First-principles data

According to r²SCAN, VGa2 in I41/amd has an E_f of -0.17 eV per atom.
At the r²SCAN level, BaAl2 in P6/mmm shows an E_f of -0.26 eV per atom.
According to r²SCAN, Rh6AsP2 in I4/mmm has an E_f of -0.73 eV per atom.
According to r²SCAN, CsNi2As2 in I4/mmm has an E_f of -0.45 eV per atom.
According to LDA, cubic Laves phase LaRu2 has an E_f of -0.06 eV per atom.
At the r²SCAN level, Ca2IrGaC6 in R3m shows an E_f of -0.30 eV per atom.
At the r2SCAN+rVV10 level, ZnNiF6 in P312 shows an E_f of -2.03 eV per atom.
At the PBE level, TiIr in Cmcm shows an E_f of -0.78 eV per atom.